Calculated properties

| Compound | Symmetry | Case | Functional | Remark | Result |
|---|---|---|---|---|---|
| Si2CGe | R3m | (11-20) surface, 5.3 Å film | PBE | - | vacuum work function 4.99 eV |
| Cd2ZnSeTe2 | Imm2 | (010) face, 4.4 Å thin film | PBEsol | - | E_vac − E_VBM 5.24 eV |
| InGaSeTe | R3m | - | SevenNet-0+D3(BJ) (machine-learned potential) | - | elastic stiffness c44 5.04 GPa; VRH Poisson's ratio 0.334 |
| MgHfB4 | Pmmm | Ag atom occupying a Mg lattice site (AgMg), 1 out of 4 | PBEsol | - | electronic density of states near the Fermi level (within about 0.4 eV) 0.219 states/eV per atom |
| CoNi4 | C2/m | (001) face, 10.5 Å thin film | PBEsol | - | net magnetic moment μ 0.86 μ_B/atom |
| InGaNAs | P3m1 | neutral As vacancy, 36-atom cell | PBEsol | - | average outward breathing displacement of the defect's nearest neighbours -0.176 angstrom; largest displacement magnitude among host-lattice atoms 0.368 angstrom |
| MgZn2S3 | - | thin (010)-oriented layer, approximately 12 Å thick, {110} in cubic notation, with selenium replacing the outermost sulfur | LDA | - | E_vac − E_VBM 5.80 eV |
| CoNiGeSi | P21 | (001) face, 4.5 Å thin film | PBE | - | electronic density of states near the Fermi level (within about 0.2 eV) 0.623 states/eV per atom |
| alpha-rhodium(III) oxide | - | (0001) face, 9.2 Å thin film | PBE | - | electron affinity χ 4.51 eV |
| MgCdZn2O4 | Amm2 | Ga substituting for Cd, 1 in 4 | LDA | doubtful: it includes the strain energy of another functional's geometry | substitutional energy -1.75 eV |
| WMo3Se8 | P-6m2 | neutral antisite Mo on the Se sublattice (MoSe) (site 1 of 4), 36-site supercell, all Δμ = 0 relative to the elemental phases | PET-OMat-S (machine-learned potential) | doubtful: it includes the strain energy of another functional's geometry | formation energy E_f 4.46 eV |
| ScInSb2Te6 | - | neutral missing Te atom (VTe) (site 6 of 6) in a sheet, simulation box of 20 atoms | PBEsol | doubtful | vacuum work function 4.71 eV |